First-principles data

* monoclinic NaSr2IO6 (P21/c): r²SCAN+rVV10 theoretical band gap 3.69 eV
* tetragonal MgHgSi2As4 (I-4): DFT-r2SCAN theoretical band gap 1.14 eV
* orthorhombic Pd4GaGe (Pnma): DFT-HSE06 theoretical band gap 0.00 eV
* Cs2SnO12H6 (P-3): DD-r²SCANH with spin-orbit coupling theoretical band gap 7.25 eV
* hexagonal InAlO3 (P63/mmc): DFT-HSE06 theoretical band gap 4.06 eV
* tetragonal TiMnIr2 (P4/mmm): DFT-r2SCAN theoretical band gap 0.00 eV
* monoclinic CsSnSbTe3 (P21/m), start: r²SCAN: GW (G0W0@r²SCAN) theoretical band gap 1.33 eV
* rhombohedral Y7In8GaTe16 (R-3m): HSEsol theoretical band gap 0.00 eV